We ran rev-vdW-DF2 on CC(O)O(ads) on O-precovered Ru(10-15) with an O areal density of 14.8 × 10^14 cm⁻² (1.35 nm² surface supercell) (remark: the layer rearranges into a higher form than its reference, and a lower one may exist; the search may have missed a lower arrangement of the layer) and found that its q<sub>Bader</sub>(ads) is -0.95 e, its change in work function due to adsorption is 0.30 eV and its harmonic ν<sub>max</sub> of the adsorbate is 1695 1/cm.

When Sc(cyclo[CCHCHCHCH]) adsorbed on Al/Sc-terminated Al3Sc(111) precovered with 6.9 Sc per nm² (1.16 nm² cell) is calculated with rev-vdW-DF2, the q<sub>Bader</sub>(ads) is -0.60 e, the change in work function due to adsorption is -0.03 eV and the harmonic ν<sub>max</sub> of the adsorbate is 3113 1/cm.

We ran rev-vdW-DF2 on Mo(N(CH<sub>3</sub>)<sub>2</sub>)4 adsorbed on Mo(321) pre-covered by 13.2 O atoms nm⁻² (1.67 nm² surface supercell) (remark: the layer has a lower arrangement that the search missed) and found that its q<sub>Bader</sub>(ads) is 0.42 e, its change in work function due to adsorption is -1.98 eV and its harmonic ν<sub>max</sub> of the adsorbate is 3135 1/cm.